Q: What does DFT-LDA give for a neutral indium-on-zinc antisite defect (site 3 of 3) in Zn12In (C2/m, monoclinic) (26-atom simulation cell)?
A: The electronic DOS in a window of about ±0.4 eV centered on the Fermi energy is 0.295 states/eV per atom.

Task: estimate the GGA-PBEsol result for a nickel-on-tantalum substitution in wolframite-type ScTaO4 (substitution level 1/4).
Answer: energy of substitution 10.3 eV

Task: estimate the PBEsol+DMFT result for RuCoCu2 (P4/mmm, tetragonal).
Answer: long-time d-shell moment in the paramagnet (maximum over sites) 1.151 Bohr magnetons and highest instantaneous on-site magnetic moment of the d electrons 1.659 Bohr magnetons

Q: What does HSE06 hybrid DFT give for a selenium-on-bismuth substitution (4-fold site) in IrBi3O7 (Cmcm, orthorhombic) (substitution level 1/12) (remark: doubtful: the cell's symmetry or starting geometry may have kept it from a lower structure)?
A: The electronic DOS in a window of about ±0.4 eV centered on the Fermi energy is 0.260 states/eV per atom.

Task: estimate the AM05 result for an antimony-on-germanium substitution in La3GeSe2 (C2/m, monoclinic) (substitution level 1/5) (remark: doubtful: it includes the strain energy of another functional's geometry).
Answer: energy of substitution -0.5 eV

Q: What does HSE06 hybrid DFT give for the ZrRuNiIn (110) surface (F-43m, cubic) (4.5 Å thick)?
A: The work function is 4.0 eV.

Task: estimate the GGA-PBEsol result for KInBr3 (R3, rhombohedral).
Answer: V/N 35 Å3/atom

Q: What does vdW-DF-cx give for the (110) surface of Ta5Fe (P4/mmm) (6.7 Å film)?
A: The net magnetization is 0.1 μB per atom.